Within rev-vdW-DF2, the band of the P-H stretch of PH2 bonded to Si (2 modes per cell) at the reacting site after the step PH3(g) → PH2* + H* (at the two atoms of one dimer (bare Si and bare Si)) on clean Si(001)-2×1 (2.4 nm² cell) (remark: the product may have lower forms) is found to have a mean length of the stretching bonds of 1.439 Å. The band of the symmetric Si-C stretch of CH3 bonded to Si (mixed with the bend of NH bonded to two Si; one mode per cell) at the reacting site after the step N-H* + SiMe3(NMe2) → N-SiMe3* + HNMe2 on NH2-terminated α-cristobalite SiO2(101) (4.9 NH2/nm²) (1.6 nm² cell) was studied in r2SCAN+rVV10 (remark: one of several forms of this termination; the product may have lower forms), where its mean length of the stretching bonds equals 1.869 Å and its Cartesian force constant between the bond's two atoms (along the bond) equals 14.7 eV/Å². Within rev-vdW-DF2, the band of the symmetric C-H stretch of CH3 bonded to C (3 modes per cell) at the reacting site after the step N-H* + Hf(NEtMe)4 → N-Hf(NEtMe)3* + HNEtMe on (0001) face of beta-Si3N4 carrying 6.0 NH2 sites and 6.0 NH sites per nm² (1.5 nm² cell) (remark: the product may have lower forms) is found to have a mean length of the stretching bonds of 1.103 Å.